DFT results

## BaSrLa2F10 [C2]
DFT-PBEsol results
⟨ε∞⟩: 2.623
long-wavelength refractive index n∞ averaged over polarisation directions: 1.620

## BaBiBS4 [C2/m]
r²SCAN+D3(BJ) results
⟨ε∞⟩: 5.805
long-wavelength refractive index n∞ averaged over polarisation directions: 2.409

## RbKAuAs [Ama2], at 6 GPa
DFT-PBEsol results
remark: doubtful
⟨ε∞⟩: 9.694
long-wavelength refractive index n∞ averaged over polarisation directions: 3.114

## CaGa2Sb2O7 [R32]
SOGGA results
⟨ε∞⟩: 3.871
long-wavelength refractive index n∞ averaged over polarisation directions: 1.968
optical birefringence (extraordinary minus ordinary): -0.173

## MgCuP [F-43m]
DFT-PBEsol results
remark: doubtful
⟨ε∞⟩: 12.63
long-wavelength refractive index n∞ averaged over polarisation directions: 3.554

## CaBrF [F-43m]
DFT (LDA) results
⟨ε∞⟩: 3.109
long-wavelength refractive index n∞ averaged over polarisation directions: 1.763
optical birefringence (extraordinary minus ordinary): 0.000

## Y2AlInO6 [Cm]
DFT-PBEsol results
⟨ε∞⟩: 4.155
long-wavelength refractive index n∞ averaged over polarisation directions: 2.038

## AgAu3C4N4S4 [Pm]
DFT (r2SCAN) results
⟨ε∞⟩: 4.779
long-wavelength refractive index n∞ averaged over polarisation directions: 2.186